First-principles data

* Y,Sc-codoped polar orthorhombic (Pca2_1) ZrO2 with Y on 3.12% and Sc on 3.12% of the cation sites and compensating vacancies on 1.56% of the O sites, stress-free, one quasi-random Zr30YScO63 cell, single domain, axis 1 the long one and 3 along the polarization as counted from fluorite: DFT-LDA (remark: not checked against measurements) stiffness coefficient C11 384 GPa, stiffness coefficient C22 383 GPa, stiffness coefficient C33 374 GPa, stiffness coefficient C23 134 GPa, stiffness coefficient C13 130 GPa, stiffness coefficient C12 163 GPa
* Si in place of Ga at the 180° domain wall on (10-10) in wurtzite GaN, the zigzag inversion boundary IDB*, charge +1, one defect per 99 Å² of wall, wall moving held flat: LDA on r²SCAN+rVV10 geometries (remark: not checked against measurements) activation energy for motion of an equal area of pristine domain wall 3.459 eV
* InF3 surface with (01-12) orientation, reaction In* + 3 F* + 2 Hacac(g) → In vacancy + InF(acac)2(g) + 2 HF(g) at a top In atom (originally bonded to 6 F), 1.17 nm² cell: ωB97M-V//r²SCAN+rVV10 (remark: r2SCAN+rVV10 missed its lab check on which materials etch) energy of the overall reaction per atom removed 3.47 eV
* the gas-phase reaction MoOCl3 + SiH4 → Mo(O)HCl2 + SiH3Cl: transition-state theory on r²SCAN-D4//PBE0-D3(BJ) (remark: not checked against measurements) log10 of the effective first-order rate constant in s⁻¹ for 100 Pa of coreactant at 200 °C -3.7, log10 of the effective first-order rate constant in s⁻¹ for 100 Pa of coreactant at 300 °C -2.6, log10 of the effective first-order rate constant in s⁻¹ for 100 Pa of coreactant at 400 °C -1.9
* isolated neutral H–Xe atom pair, lowest electronic state found, head-on collision, by centre-of-mass energy: scalar-relativistic PBE0 (remark: not checked against measurements) minimum internuclear distance at a collision energy of 1000 eV 0.2115 Å, minimum internuclear distance at a collision energy of 3000 eV 0.1126 Å
* borophosphosilicate glass with three B and two P to 14 Si (modelled as Si28B6P4O75), reaction P-O + HF → P-F + H-O of one molecule with one P-O bond, at one 1.56 Å bond picked for a low transition state, with the attacked P bonded to 4 O, and the leaving O to 1 P and 1 Si at an angle of 147° to the bond: rev-vdW-DF2 on r²SCAN+rVV10 geometries (remark: the same calculation in r2SCAN+rVV10 missed its lab check on reaction energies; the glass is a bond-switching model) ΔE_rxn (vs. free molecule + empty glass, negative = favourable) -0.43 eV
* an O vacancy in amorphous In-Ga oxide (In:Ga = 1:1), 180-atom sample no. 3, Fermi level at the conduction band minimum, against ½O2: DD-PBE0 (remark: a learned potential made the glass; not checked against measurements; the highest saddle's energy is only estimated; corrected for the glass's own relaxation) combined formation (lowest) and long-range migration energy, E_f + E_b, in the +2 charge state 4.29 eV
* surface reaction Co(PF3)2_ads → Co(PF3)_ads + PF3_ads on CoSi2(111), Si termination: optB88-vdW//rev-vdW-DF2 (remark: the same calculation in rev-vdW-DF2 missed its lab check) barrier height from the adsorbed reactant to the transition state 0.81 eV
* electron-impact ion-pair formation from gas-phase HfF3(NH2) giving HfF2(NH2)⁺ and F⁻: PBE0-D3(BJ)//ωB97X-D3(BJ) (remark: not checked against measurements) 0 K thermochemical threshold energy 10.71 eV
* isolated neutral He–Mo atom pair, lowest electronic state found, spin-unrestricted: scalar-relativistic r²SCAN net number of unpaired spins at a separation of 0.7 Å 2, net number of unpaired spins at a separation of 0.8 Å 2, net number of unpaired spins at a separation of 0.9 Å 4, net number of unpaired spins at a separation of 1 Å 4, net number of unpaired spins at a separation of 1.1 Å 4, net number of unpaired spins at a separation of 1.2 Å 4
* low-density a-InGaZnO4 (ρ = 5.53 g/cm³), In atom (bonded to 5 O; 3.77 Å from the defect) at interstitial H (charge -1; as a hydroxyl; nearest metals Zn at 2.3 Å, In at 2.5 Å, In at 2.6 Å, In at 3.0 Å and Ga at 3.5 Å): HSE06 on r²SCAN geometries (remark: such values missed their lab check, which had only other elements; a learned potential made the glass; metals trap two of the electrons, and in HSE06 such forms are almost never as stable as charge +1; includes a lasting rearrangement of the glass) ¹¹⁵In quadrupolar coupling constant C_Q 340 MHz
* amorphous hydrogenated silicon-rich nitride (SiN:H) with 13 atomic percent hydrogen (simulation cell Si52N56H16), reaction Si-H + H2O → Si-OH + H2 of one molecule with one Si-H bond, at one 1.49 Å bond picked for a low transition state and for a low product, with the attacked Si bonded to 2 H and 2 N, and the leaving H to 1 Si, with the molecule beside it, before it reacts: r²SCAN+rVV10 (remark: the glass is a bond-switching model) r(Si_attacked–H_leaving) 1.47 Å, separation between the Si under attack and the incoming molecule's O 3.18 Å, d(O_molecule–H_transferred) 0.97 Å, r(H···H) between the transferring and leaving atoms 3.37 Å
* gas-phase ion-pair formation e⁻ + SiH3(NMe2) → SiH2(NMe2)⁺ + H⁻ + e⁻: r²SCAN-D4//ωB97X-D3(BJ) (remark: not checked against measurements) 0 K thermochemical threshold energy 9.29 eV
* *NH2 + *O → *NH + *OH on Mo(110): RPBE//rev-vdW-DF2 activation barrier with respect to the separately adsorbed reactants 1.13 eV
* SF4 on Si(100)-(2×1) where every dimer carries one OH on one atom and one H on the other, the OH always on the same side of the row, coverage 0.85 per nm², intact: HSE06-D3//r²SCAN+rVV10 (remark: not checked against measurements; at best metastable, as a reacted form is lower in r2SCAN+rVV10) adsorption energy, negative when adsorption is favourable -0.44 eV
* CaNiH3 [Pm-3m, #221], r2SCAN structure: HSE ρλ at constant λ 13.6 ×10⁻¹⁶ Ω m²